Calculated properties

At the r2SCAN with a full core hole level, an O atom (neighbours Ga at 1.85 Å (which has 4 O), Ga at 1.94 Å (4 O), Ga at 1.98 Å (4 O); 2.43 Å from the defect) at an O vacancy (charge +2; the missing O was bonded to 2 In and 1 Ga; nearest metals Ga at 2.0 Å, Ga at 2.4 Å, In at 2.4 Å, In at 3.0 Å and Ga at 3.0 Å) in amorphous In-Ga-Zn-O (In:Ga:Zn = 1:3:2) (1 eV broadening, energies calibrated against the measured ZnO peak) (remark: such values missed their lab check; a learned potential made the glass; includes a lasting rearrangement of the glass) shows a X-ray absorption onset E$_{onset}$ at the O K edge (0.25 Mb criterion) of 532.90 eV, a center of mass of the O K-edge XAS spectrum between 528 and 548 eV of 538.36 eV, an O K-edge XANES peak energy (peak 1 of 4) of 534.6 eV, an energy of the 2nd of 4 maxima in the oxygen K-edge X-ray absorption spectrum of 537.4 eV, an O K-edge photoabsorption peak location (no. 3 of 4) of 543.1 eV and a 4th peak energy in O K-XANES (of 4 peaks) of 545.3 eV.
At the r2SCAN with a full core hole level, an O atom (neighbours Ga at 1.86 Å (which has 4 O), Ga at 1.98 Å (4 O), Zn at 2.06 Å (4 O), Zn at 2.08 Å (4 O); 3.01 Å from the defect) at an O vacancy (charge 0; the missing O was bonded to 2 Ga and 1 Zn; nearest metals Ga at 1.3 Å, Ga at 1.7 Å, Zn at 2.3 Å, Ga at 3.1 Å and Zn at 3.1 Å) in amorphous In-Ga-Zn-O (In:Ga:Zn = 1:3:6) (1 eV broadening, energies calibrated against the measured ZnO peak) (remark: such values missed their lab check; a learned potential made the glass) shows a X-ray absorption onset E$_{onset}$ at the O K edge (0.25 Mb criterion) of 532.98 eV, a center of mass of the O K-edge XAS spectrum between 528 and 548 eV of 538.56 eV, an O K-edge XANES peak energy (peak 1 of 2) of 534.7 eV and an energy of the 2nd of 2 maxima in the oxygen K-edge X-ray absorption spectrum of 538.3 eV.
According to LAK with a full core hole on r2SCAN geometries, an O atom (neighbours In at 2.12 Å (which has 6 O), In at 2.19 Å (5 O), In at 2.20 Å (6 O), In at 2.25 Å (6 O)) in amorphous In-Ga-Zn-O (In:Ga:Zn = 3:1:1) (defect-free quenched configuration #3, spectral broadening 1 eV, measured ZnO peak used as the energy calibration standard) (remark: such values missed their lab check; a learned potential made the glass) has a X-ray absorption onset E$_{onset}$ at the O K edge (0.25 Mb criterion) of 531.88 eV, a center of mass of the O K-edge XAS spectrum between 528 and 548 eV of 538.27 eV, an O K-edge XANES peak energy (peak 1 of 2) of 533.5 eV and an energy of the 2nd of 2 maxima in the oxygen K-edge X-ray absorption spectrum of 538.7 eV.
At the LAK with a full core hole on r2SCAN geometries level, an O atom (neighbours Ga at 1.82 Å (which has 4 O), In at 2.10 Å (5 O), In at 2.13 Å (6 O)) in low-density a-InGaZnO$_4$ model with ρ = 4.75 g·cm⁻³ (defect-free quenched configuration #2, spectral broadening 1 eV, measured ZnO peak used as the energy calibration standard) (remark: such values missed their lab check; a learned potential made the glass) shows a X-ray absorption onset E$_{onset}$ at the O K edge (0.25 Mb criterion) of 531.86 eV, a center of mass of the O K-edge XAS spectrum between 528 and 548 eV of 538.63 eV, an O K-edge XANES peak energy (peak 1 of 3) of 534.9 eV, an energy of the 2nd of 3 maxima in the oxygen K-edge X-ray absorption spectrum of 537.9 eV and an O K-edge photoabsorption peak location (no. 3 of 3) of 541.9 eV.
At the LAK with a full core hole on r2SCAN geometries level, an O atom (neighbours Ga at 1.86 Å (which has 5 O), In at 2.08 Å (5 O), In at 2.08 Å (5 O)) in amorphous In-Ga-Zn-O (In:Ga:Zn = 1:2:1) (defect-free quenched configuration #2, spectral broadening 1 eV, measured ZnO peak used as the energy calibration standard) (remark: such values missed their lab check; a learned potential made the glass) shows a X-ray absorption onset E$_{onset}$ at the O K edge (0.25 Mb criterion) of 531.01 eV, a center of mass of the O K-edge XAS spectrum between 528 and 548 eV of 538.82 eV, an O K-edge XANES peak energy (peak 1 of 5) of 532.1 eV, an energy of the 2nd of 5 maxima in the oxygen K-edge X-ray absorption spectrum of 535.5 eV, an O K-edge photoabsorption peak location (no. 3 of 5) of 537.7 eV and a 4th peak energy in O K-XANES (of 5 peaks) of 541.9 eV.
According to r2SCAN with a full core hole, an O atom (neighbours Zn at 1.97 Å (which has 4 O), In at 2.10 Å (6 O), In at 2.25 Å (6 O), In at 2.60 Å (6 O)) in amorphous In-Ga-Zn-O (In:Ga:Zn = 3:1:2) (defect-free quenched configuration #3, spectral broadening 1 eV, measured ZnO peak used as the energy calibration standard) (remark: such values missed their lab check; a learned potential made the glass) has a X-ray absorption onset E$_{onset}$ at the O K edge (0.25 Mb criterion) of 531.15 eV, a center of mass of the O K-edge XAS spectrum between 528 and 548 eV of 538.16 eV, an O K-edge XANES peak energy (peak 1 of 2) of 533.1 eV and an energy of the 2nd of 2 maxima in the oxygen K-edge X-ray absorption spectrum of 537.5 eV.
According to r2SCAN with half a core hole, an O atom (of a hydroxyl; neighbours In at 2.14 Å (which has 5 O), In at 2.25 Å (6 O); H at 0.989 Å; 0.99 Å from the defect) at interstitial H (charge +1; as a hydroxyl; nearest metals In at 2.7 Å, In at 2.7 Å, In at 2.8 Å, In at 3.1 Å and In at 3.3 Å) in amorphous In2O3 (1 eV broadening, energy scale calibrated to ZnO's measured peak) (remark: such values missed their lab check; a learned potential made the glass; includes a lasting rearrangement of the glass) has a X-ray absorption onset E$_{onset}$ at the O K edge (0.25 Mb criterion) of 532.63 eV, a center of mass of the O K-edge XAS spectrum between 528 and 548 eV of 539.53 eV, an O K-edge XANES peak energy (peak 1 of 3) of 534.7 eV, an energy of the 2nd of 3 maxima in the oxygen K-edge X-ray absorption spectrum of 537.9 eV and an O K-edge photoabsorption peak location (no. 3 of 3) of 540.6 eV.
At the r2SCAN with a full core hole level, an O atom (neighbours Ga at 1.86 Å (which has 5 O), Ga at 1.88 Å (6 O), In at 2.07 Å (4 O); 3.52 Å from the defect) at an O vacancy (charge 0; the missing O was bonded to 1 In and 3 Ga; nearest metals In at 1.5 Å, Ga at 1.6 Å, Ga at 2.7 Å, Ga at 2.7 Å and Ga at 3.1 Å) in amorphous In-Ga oxide (In:Ga = 1:1) (1 eV broadening, energy scale calibrated to ZnO's measured peak) (remark: such values missed their lab check; a learned potential made the glass; includes a lasting rearrangement of the glass) shows a X-ray absorption onset E$_{onset}$ at the O K edge (0.25 Mb criterion) of 532.35 eV, a center of mass of the O K-edge XAS spectrum between 528 and 548 eV of 539.24 eV, an O K-edge XANES peak energy (peak 1 of 4) of 534.0 eV, an energy of the 2nd of 4 maxima in the oxygen K-edge X-ray absorption spectrum of 535.2 eV, an O K-edge photoabsorption peak location (no. 3 of 4) of 539.2 eV and a 4th peak energy in O K-XANES (of 4 peaks) of 541.7 eV.
According to r2SCAN with a full core hole, an O atom (neighbours Ga at 1.87 Å (which has 4 O), Ga at 1.88 Å (5 O), Ga at 1.89 Å (4 O); 2.4 Å from the defect) at an O vacancy (charge 0; the missing O was bonded to 4 Ga; nearest metals Ga at 1.5 Å, Ga at 1.8 Å, Ga at 2.3 Å, Ga at 2.3 Å and Ga at 3.4 Å) in a-Ga$_2$O$_3$ (1 eV broadening, energies calibrated against the measured ZnO peak) (remark: such values missed their lab check; a learned potential made the glass) has a X-ray absorption onset E$_{onset}$ at the O K edge (0.25 Mb criterion) of 532.98 eV, a center of mass of the O K-edge XAS spectrum between 528 and 548 eV of 539.02 eV, an O K-edge XANES peak energy (peak 1 of 3) of 534.4 eV, an energy of the 2nd of 3 maxima in the oxygen K-edge X-ray absorption spectrum of 536.5 eV and an O K-edge photoabsorption peak location (no. 3 of 3) of 544.3 eV.
At the r2SCAN with a full core hole level, an O atom (neighbours Ga at 1.86 Å (which has 4 O), Zn at 1.96 Å (4 O), In at 2.08 Å (6 O)) in amorphous In-Ga-Zn-O (In:Ga:Zn = 1:1:2) (defect-free melt-quenched model 4, after rearrangement to a lower-energy configuration, 1 eV broadening, energies calibrated against the measured peak of ZnO) (remark: such values missed their lab check; a learned potential made the glass) shows a X-ray absorption onset E$_{onset}$ at the O K edge (0.25 Mb criterion) of 532.21 eV, a center of mass of the O K-edge XAS spectrum between 528 and 548 eV of 538.38 eV, an O K-edge XANES peak energy (peak 1 of 2) of 534.5 eV and an energy of the 2nd of 2 maxima in the oxygen K-edge X-ray absorption spectrum of 542.1 eV.
According to r2SCAN with a full core hole, an O atom (neighbours Zn at 1.86 Å (which has 4 O), Zn at 1.94 Å (4 O), In at 2.06 Å (4 O)) in amorphous In-Ga-Zn oxide (In:Ga:Zn = 4:2:3) (defect-free, quenched sample 3, 1 eV broadening, energy scale calibrated to ZnO's measured peak) (remark: such values missed their lab check; a learned potential made the glass) has a X-ray absorption onset E$_{onset}$ at the O K edge (0.25 Mb criterion) of 531.52 eV, a center of mass of the O K-edge XAS spectrum between 528 and 548 eV of 538.49 eV, an O K-edge XANES peak energy (peak 1 of 3) of 534.4 eV, an energy of the 2nd of 3 maxima in the oxygen K-edge X-ray absorption spectrum of 536.5 eV and an O K-edge photoabsorption peak location (no. 3 of 3) of 545.0 eV.
According to r2SCAN with a full core hole, an O atom (neighbours In at 2.08 Å (which has 5 O), In at 2.16 Å (6 O), In at 2.17 Å (6 O), In at 2.50 Å (6 O)) in amorphous In-Ga-Zn-O (In:Ga:Zn = 4:1:1) (defect-free quenched configuration #2, spectral broadening 1 eV, measured ZnO peak used as the energy calibration standard) (remark: such values missed their lab check; a learned potential made the glass) has a X-ray absorption onset E$_{onset}$ at the O K edge (0.25 Mb criterion) of 531.29 eV, a center of mass of the O K-edge XAS spectrum between 528 and 548 eV of 538.21 eV, an O K-edge XANES peak energy (peak 1 of 2) of 533.5 eV and an energy of the 2nd of 2 maxima in the oxygen K-edge X-ray absorption spectrum of 538.8 eV.
At the r2SCAN with half a core hole level, an O atom (neighbours Ga at 1.89 Å (which has 5 O), Zn at 2.06 Å (5 O), In at 2.10 Å (6 O), In at 2.12 Å (5 O)) in amorphous In-Ga-Zn-O (In:Ga:Zn = 5:1:3) (defect-free quenched configuration #3, spectral broadening 1 eV, measured ZnO peak used as the energy calibration standard) (remark: such values missed their lab check; a learned potential made the glass) shows a X-ray absorption onset E$_{onset}$ at the O K edge (0.25 Mb criterion) of 532.20 eV, a center of mass of the O K-edge XAS spectrum between 528 and 548 eV of 539.24 eV, an O K-edge XANES peak energy (peak 1 of 4) of 535.1 eV, an energy of the 2nd of 4 maxima in the oxygen K-edge X-ray absorption spectrum of 538.5 eV, an O K-edge photoabsorption peak location (no. 3 of 4) of 540.7 eV and a 4th peak energy in O K-XANES (of 4 peaks) of 543.3 eV.
According to r2SCAN with half a core hole, an O atom (neighbours Ga at 1.78 Å (which has 4 O), Ga at 1.91 Å (5 O), In at 2.15 Å (6 O)) in amorphous In-Ga-Zn-O (In:Ga:Zn = 2:1:2) (defect-free quenched configuration #4, spectral broadening 1 eV, measured ZnO peak used as the energy calibration standard) (remark: such values missed their lab check; a learned potential made the glass) has a X-ray absorption onset E$_{onset}$ at the O K edge (0.25 Mb criterion) of 532.61 eV, a center of mass of the O K-edge XAS spectrum between 528 and 548 eV of 539.42 eV, an O K-edge XANES peak energy (peak 1 of 3) of 534.3 eV, an energy of the 2nd of 3 maxima in the oxygen K-edge X-ray absorption spectrum of 537.8 eV and an O K-edge photoabsorption peak location (no. 3 of 3) of 541.8 eV.
According to r2SCAN with a full core hole, an O atom (neighbours Zn at 1.96 Å (which has 4 O), Zn at 1.97 Å (4 O), Zn at 2.04 Å (4 O), In at 2.10 Å (6 O)) in amorphous In-Zn oxide (In:Zn = 1:3) (defect-free, quenched sample 3, 1 eV broadening, energy scale calibrated to ZnO's measured peak) (remark: such values missed their lab check; a learned potential made the glass) has a X-ray absorption onset E$_{onset}$ at the O K edge (0.25 Mb criterion) of 531.88 eV, a center of mass of the O K-edge XAS spectrum between 528 and 548 eV of 538.61 eV, an O K-edge XANES peak energy (peak 1 of 3) of 536.8 eV, an energy of the 2nd of 3 maxima in the oxygen K-edge X-ray absorption spectrum of 539.0 eV and an O K-edge photoabsorption peak location (no. 3 of 3) of 545.0 eV.
At the r2SCAN with half a core hole level, an O atom (of a hydroxyl; neighbours In at 2.22 Å (which has 6 O), In at 2.26 Å (6 O), In at 2.60 Å (7 O); H at 0.975 Å; 0.97 Å from the defect) at interstitial H (charge +1; as a hydroxyl; nearest metals In at 2.6 Å, In at 2.7 Å, In at 2.8 Å, Ga at 2.9 Å and In at 3.5 Å) in amorphous In-Ga mixed oxide with a molar In-to-Ga ratio of 3:1 (1 eV broadening, energies calibrated against the measured ZnO peak) (remark: such values missed their lab check; a learned potential made the glass) shows a X-ray absorption onset E$_{onset}$ at the O K edge (0.25 Mb criterion) of 533.50 eV, a center of mass of the O K-edge XAS spectrum between 528 and 548 eV of 539.58 eV, an O K-edge XANES peak energy (peak 1 of 2) of 535.6 eV and an energy of the 2nd of 2 maxima in the oxygen K-edge X-ray absorption spectrum of 539.6 eV.
According to r2SCAN with a full core hole, an O atom (neighbours In at 2.12 Å (which has 6 O), In at 2.13 Å (6 O), In at 2.15 Å (6 O), In at 2.57 Å (5 O)) in amorphous In-Zn mixed oxide with a molar In-to-Zn ratio of 1:1 (defect-free quenched configuration #2, spectral broadening 1 eV, measured ZnO peak used as the energy calibration standard) (remark: such values missed their lab check; a learned potential made the glass) has a X-ray absorption onset E$_{onset}$ at the O K edge (0.25 Mb criterion) of 531.43 eV, a center of mass of the O K-edge XAS spectrum between 528 and 548 eV of 538.14 eV, an O K-edge XANES peak energy (peak 1 of 2) of 533.4 eV and an energy of the 2nd of 2 maxima in the oxygen K-edge X-ray absorption spectrum of 538.3 eV.
According to r2SCAN with half a core hole, an O atom (neighbours In at 2.07 Å (which has 5 O), In at 2.14 Å (6 O), In at 2.15 Å (5 O), In at 2.19 Å (6 O)) in amorphous In-Ga-Zn-O (In:Ga:Zn = 10:1:1) (defect-free quenched configuration #1, spectral broadening 1 eV, measured ZnO peak used as the energy calibration standard) (remark: such values missed their lab check; a learned potential made the glass) has a X-ray absorption onset E$_{onset}$ at the O K edge (0.25 Mb criterion) of 531.68 eV, a center of mass of the O K-edge XAS spectrum between 528 and 548 eV of 539.04 eV, an O K-edge XANES peak energy (peak 1 of 4) of 533.6 eV, an energy of the 2nd of 4 maxima in the oxygen K-edge X-ray absorption spectrum of 535.6 eV, an O K-edge photoabsorption peak location (no. 3 of 4) of 537.9 eV and a 4th peak energy in O K-XANES (of 4 peaks) of 540.6 eV.
At the r2SCAN with half a core hole level, an O atom (neighbours Ga at 1.82 Å (which has 4 O), Zn at 1.89 Å (4 O), Zn at 1.94 Å (4 O)) in amorphous In-Ga-Zn-O (In:Ga:Zn = 1:1:4) (defect-free quenched configuration #4, spectral broadening 1 eV, measured ZnO peak used as the energy calibration standard) (remark: such values missed their lab check; a learned potential made the glass) shows a X-ray absorption onset E$_{onset}$ at the O K edge (0.25 Mb criterion) of 531.92 eV, a center of mass of the O K-edge XAS spectrum between 528 and 548 eV of 539.11 eV, an O K-edge XANES peak energy (peak 1 of 2) of 536.9 eV and an energy of the 2nd of 2 maxima in the oxygen K-edge X-ray absorption spectrum of 538.8 eV.
According to LAK with a full core hole on r2SCAN geometries, an O atom (neighbours Zn at 1.97 Å (which has 5 O), In at 2.04 Å (6 O), In at 2.15 Å (5 O), Zn at 2.41 Å (5 O)) in amorphous In-Ga-Zn-O (In:Ga:Zn = 5:1:6) (defect-free quenched configuration #4, spectral broadening 1 eV, measured ZnO peak used as the energy calibration standard) (remark: such values missed their lab check; a learned potential made the glass) has a X-ray absorption onset E$_{onset}$ at the O K edge (0.25 Mb criterion) of 531.15 eV, a center of mass of the O K-edge XAS spectrum between 528 and 548 eV of 538.31 eV, an O K-edge XANES peak energy (peak 1 of 4) of 532.8 eV, an energy of the 2nd of 4 maxima in the oxygen K-edge X-ray absorption spectrum of 535.2 eV, an O K-edge photoabsorption peak location (no. 3 of 4) of 541.2 eV and a 4th peak energy in O K-XANES (of 4 peaks) of 544.0 eV.
According to r2SCAN with a full core hole, an O atom (neighbours In at 2.02 Å (which has 5 O), In at 2.06 Å (5 O), In at 2.32 Å (6 O)) in amorphous In-Ga-Zn-O (In:Ga:Zn = 2:2:1) (defect-free quenched configuration #3, spectral broadening 1 eV, measured ZnO peak used as the energy calibration standard) (remark: such values missed their lab check; a learned potential made the glass) has a X-ray absorption onset E$_{onset}$ at the O K edge (0.25 Mb criterion) of 530.84 eV, a center of mass of the O K-edge XAS spectrum between 528 and 548 eV of 538.18 eV, an O K-edge XANES peak energy (peak 1 of 2) of 532.4 eV and an energy of the 2nd of 2 maxima in the oxygen K-edge X-ray absorption spectrum of 537.1 eV.